First-principles data

r2SCAN+U predicts that tetragonal Sr2NiWO6(1 0 0) (O termination above O) has a moment within spheres of topmost atoms (Ni) of 1.60 μB.
DFT-r2SCAN gives tetragonal FeIr4(1 0 1) (I4/m, no. 87) (half a layer of Fe termination above Ir) a moment within spheres of topmost atoms (Fe) of 3.34 μB.
DFT-r2SCAN gives zircon-type DyCrO4(1 0 0) (O termination above DyCrO2) (remark: 4f moments left out) a moment within spheres of topmost atoms (Cr) of 0.64 μB.
DFT-r2SCAN gives the (01-1) surface of SrRhF6 (P-1) (ending in F over F and F) a moment within spheres of topmost atoms (Rh) of 0.57 μB.
DFT-r2SCAN predicts that the (100) surface of C15 HfCo2 (Fd-3m) (ending in half a plane of Hf over 2 Co) has a moment within spheres of topmost atoms (Co) of 1.54 μB.
DFT-r2SCAN predicts that the (130) surface of BaCoOS (Cmcm) (ending in Co over Ba) has a moment within spheres of topmost atoms (Co) of 2.10 μB.
DFT-r2SCAN gives orthorhombic Ti(1 1 1) (Fmmm, no. 69) (Ti termination above Ti) a moment within spheres of topmost atoms (Ti) of 0.85 μB.
DFT-r2SCAN gives tetragonal GdFe2Si2(0 0 1) (I4/mmm, no. 139) (half a layer of Gd termination above Si) a moment within spheres of topmost atoms (Gd) of 7.11 μB and a moment within spheres of topmost atoms (Fe) of 2.51 μB.
DFT-r2SCAN predicts that monoclinic Gd2GeO5(1 0 0) (P21/c, no. 14) (2 O termination above Gd) has a moment within spheres of topmost atoms (Gd) of 6.82 μB.
DFT-r2SCAN gives Heusler Co2TiSn(1 1 0) (Co2TiSn termination above Co2TiSn) a moment within spheres of topmost atoms (Co) of 1.29 μB.
DFT-r2SCAN gives tetragonal UIrGa5(1 1 2) (P4/mmm, no. 123) (2 Ga termination above UIrGa) a moment within spheres of topmost atoms (U) of 2.34 μB.
r2SCAN+U predicts that beta-MnB4O7(0 1 0) (O termination above 2 B, Mn, 4 O and 2 O) has a moment within spheres of topmost atoms (Mn) of 4.27 μB.
r2SCAN+U gives the (010) surface of CoNb2(P2O7)3 (P21/c) (ending in O over O, half a plane of O and O) a moment within spheres of topmost atoms (Co) of 2.61 μB.
r2SCAN+U predicts that trigonal BaCaFe4O8(0001) (P-31m, no. 162) (half a layer of BaO2 termination above 2 Fe) has a moment within spheres of topmost atoms (Fe) of 3.64 μB.
DFT-r2SCAN gives C1b MnPtSn(1 1 0) (MnPtSn termination above MnPtSn) a moment within spheres of topmost atoms (Mn) of 4.22 μB.
r2SCAN+U predicts that orthorhombic KNa2FeO3(1 1 0) (Pnma, no. 62) (KFeO termination above Na4O4) has a moment within spheres of topmost atoms (Fe) of 3.52 μB.